Simulation summary

When Al2Ga2ScLu3O12 [R3] is calculated with PBE (remark: doubtful: the cell and its end members may not have kept one structure), the formation energy referenced to the R3 phases of Lu2GaAlO6 and Sc2GaAlO6 is 4.569 meV atom⁻¹.